DFT results

| Compound | System | Functional | Remark | Core-level F 1s binding energy (from the vacuum level of the adsorbate-free surface, calibrated to one measured line) [eV] |
|---|---|---|---|---|
| clean m-HfO2(001) | F atom (bonded to Si, and to Hf of the surface; F-Si 1.69 Å, F-surface Hf 2.34 Å; one of 2 alike) of intact adsorbed SiF4, areal coverage of 0.95 per square nanometer | HSE06 ΔSCF on r2SCAN+rVV10 geometries | its lab check passed, but had no case like this; the surface is metastable, as it has a lower form; at best metastable, as a reacted form is lower; a bond of the surface opens | 692.00 |